Simulation summary

Compound & Symmetry & Theory & Mean atomic volume [A^3/atom] \\
\hline
CdIBr & R3m, no. 160 & r2SCAN+D4 & 33.0 \\